Calculated properties

Within r2SCAN+rVV10, the band of the antisymmetric deformation of GeH3 bonded to Ge (4 modes per cell) at the reacting site after the step Ge2H6(g) → GeH3* + GeH3* (at the two atoms of one dimer (bare Ge and bare Ge)) on Si (001) (2×1 phase, H-capped elsewhere) (supercell cross-section 2.4 nm²) (remark: the product may have lower forms) is found to have a ν̃_harm of the band's lowest-wavenumber component of 873 cm⁻¹ and a highest harmonic frequency in the band of 877 cm⁻¹.
Within r2SCAN+rVV10, the band of the Si-N stretch of NH2 bonded to Si (mixed with the motion of the slab's own bonds; 2 modes per cell) at the reacting site before the step N-H* + SiMe3(NMe2) → N-SiMe2(NMe2)* + CH4 on β-Si₃N₄(0001) with surface densities of 6.0 nm⁻² for NH₂ and 6.0 nm⁻² for NH (supercell cross-section 1.5 nm²) (remark: such values missed their lab check in r2SCAN+rVV10) is found to have a ν̃_harm of the band's lowest-wavenumber component of 833 cm⁻¹, a highest harmonic frequency in the band of 842 cm⁻¹, a harmonic vibrational wavenumber for light polarised along the surface normal of 842 cm⁻¹ and a harmonic vibrational wavenumber for polarisation in the surface plane of 835 cm⁻¹.
The band of the rock of CH3 bonded to Si (the highest in wavenumber of 3 such; 3 modes per cell) at the reacting site after the step Ge-H* + SiMe3(NMe2) → Ge-SiMe3* + HNMe2 on Ge(100)-(2×1), with one H on each dimer atom (1.3 nm² cell) was studied in r2SCAN+rVV10 (remark: the product may have lower forms), where its ν̃_harm of the band's lowest-wavenumber component equals 845 cm⁻¹ and its highest harmonic frequency in the band equals 856 cm⁻¹.
The band of the antisymmetric C-H stretch of CH3 bonded to N (4 modes per cell) at the reacting site after the step SiMe3(NMe2) → SiMe3* + NMe2* on bare AlN(10-10) (supercell cross-section 0.9 nm²) was studied in r2SCAN+rVV10 (remark: the product may have lower forms), where its ν̃_harm of the band's lowest-wavenumber component equals 2946 cm⁻¹, its highest harmonic frequency in the band equals 2980 cm⁻¹, its harmonic vibrational wavenumber for light polarised along the surface normal equals 2957 cm⁻¹ and its harmonic vibrational wavenumber for polarisation in the surface plane equals 2966 cm⁻¹.
The band of the rock of CH3 bonded to N (mixed with the N-C stretch of CH2 bonded to C and N; rock of CH3 bonded to C; the higher in wavenumber of 2 such; 2 modes per cell) at the reacting site after the step O-H* + Hf(NEtMe)4 → O-Hf(NEtMe)3* + HNEtMe on a-SiO₂ with 4.1 surface OH sites per nm² (supercell cross-section 1.5 nm²) was studied in r2SCAN+rVV10 (remark: such values missed their lab check in r2SCAN+rVV10; one small patch, and a learned potential made the glass; the product may have lower forms), where its ν̃_harm of the band's lowest-wavenumber component equals 1222 cm⁻¹ and its highest harmonic frequency in the band equals 1245 cm⁻¹.
The band of the antisymmetric Ga-N stretch of NH bonded to three Ga (mixed with the skeletal bend at NH bonded to three Ga; skeletal bend at Ga bonded to four N; 11 modes per cell) on GaN(101̄0) passivated with one NH₂ group on every outermost Ga and one H atom on every outermost N (supercell cross-section 1.0 nm²) was studied in r2SCAN+rVV10 (remark: less sure, as it couples to atoms that were held), where its ν̃_harm of the band's lowest-wavenumber component equals 565 cm⁻¹ and its highest harmonic frequency in the band equals 622 cm⁻¹.
Within r2SCAN+rVV10, the band of the skeletal bend at C bonded to Mo and O (mixed with the skeletal bend at Mo bonded to five C and O; skeletal bend at O bonded to C and Hf; the highest in wavenumber of 3 such; 2 modes per cell) at the reacting site after the step Mo(CO)6 → Mo(CO)5* + CO on OH-covered monoclinic HfO₂(1̄11) (2.3 terminal OH nm⁻², 2.3 bridging OH nm⁻²) (supercell cross-section 1.3 nm²) (remark: such values missed their lab check in r2SCAN+rVV10; the product may have lower forms) is found to have a ν̃_harm of the band's lowest-wavenumber component of 538 cm⁻¹ and a highest harmonic frequency in the band of 550 cm⁻¹.
The band of the antisymmetric deformation of CH3 bonded to N (the lower in wavenumber of 2 such; 2 modes per cell) at the reacting site before the step NMe2* + H* → HNMe2 (earlier: HNMe2 dissociates at a bond to H) on adsorbate-free Ru(0001) (supercell cross-section 1.0 nm²) was studied in r2SCAN+rVV10 (remark: such values missed their lab check in r2SCAN+rVV10), where its ν̃_harm of the band's lowest-wavenumber component equals 1361 cm⁻¹ and its highest harmonic frequency in the band equals 1382 cm⁻¹.
The band of the Ga-O stretch of OH bonded to Ga (the highest in wavenumber of 3 such; 4 modes per cell) on hydroxylated (010) surface of β-Ga₂O₃ with terminal and bridging OH densities of 5.8 and 5.8 nm⁻² respectively (supercell cross-section 1.4 nm²) was studied in r2SCAN+rVV10 (remark: such values missed their lab check in r2SCAN+rVV10; noisy force constants), where its ν̃_harm of the band's lowest-wavenumber component equals 647 cm⁻¹, its highest harmonic frequency in the band equals 665 cm⁻¹, its harmonic vibrational wavenumber for light polarised along the surface normal equals 664 cm⁻¹ and its harmonic vibrational wavenumber for polarisation in the surface plane equals 655 cm⁻¹.
Within r2SCAN+rVV10, the band of the C-H stretch of CH3 bonded to N (the 3rd highest in wavenumber of 3 such; 2 modes per cell) at the reacting site after the step SiMe3(NMe2) → SiMe3* + NMe2* on clean (0001) face of α-phase Al₂O₃ (supercell cross-section 1.4 nm²) (remark: such values missed their lab check in r2SCAN+rVV10; the product may have lower forms) is found to have a ν̃_harm of the band's lowest-wavenumber component of 2856 cm⁻¹ and a highest harmonic frequency in the band of 2863 cm⁻¹.
The band of the torsion of CH3 bonded to Si (2 modes per cell) at the reacting site after the step Si-H* + SiMe3(NMe2) → Si-SiMe3* + HNMe2 on 4H-SiC(0001) slab with one H adsorbed on every first-layer Si atom (supercell cross-section 1.0 nm²) was studied in r2SCAN+rVV10 (remark: the product may have lower forms; less sure, as it couples to atoms that were held), where its ν̃_harm of the band's lowest-wavenumber component equals 312 cm⁻¹ and its highest harmonic frequency in the band equals 321 cm⁻¹.
Within r2SCAN+rVV10, the band of the antisymmetric Si-H stretch of SiH3 bonded to Si (4 modes per cell) at the reacting site after the step Si2H6(g) → SiH3* + SiH3* (at the two atoms of one dimer (bare Si and bare Si)) on Si₀.₂₅Ge₀.₇₅(001) slab with 2×1 reconstruction and H passivation of the remaining surface sites (supercell cross-section 2.5 nm²) (remark: the product may have lower forms) is found to have a ν̃_harm of the band's lowest-wavenumber component of 2205 cm⁻¹ and a highest harmonic frequency in the band of 2211 cm⁻¹.